Simulation summary

According to r2SCAN+rVV10, initially bare diamond(100), with symmetric dimers (2×1), after adsorbing 7.9 HF per nm² (1.01 nm² slab cell) (remark: from a provisional projection; r2SCAN+rVV10's magnetism here may be an artefact) has an average back-bond ICOHP to C before surface modification (bonds that stay intact, surface C that receives 1 added F) of -12.84 eV and a ⟨ICOHP⟩ of intact C–C backbonds, after modification, surface C with 1 added F of -10.33 eV.